Simulation summary

- MgZn7Se8 [F-43m], Zr on Zn's site, an ordered alloy, on the 4b site with 4 Se neighbours at a mean 2.47 Å: r2SCAN nearest-neighbour Zr–Se distance, charge state +2 2.56 angstrom, displacement of Zr from the lattice site in charge state +2 0.05 angstrom, nearest-neighbour Zr–Se distance, charge state +1 2.63 angstrom, displacement of Zr from the lattice site in charge state +1 0.03 angstrom, nearest-neighbour Zr–Se distance, charge state 0 2.68 angstrom, displacement of Zr from the lattice site in charge state 0 0.01 angstrom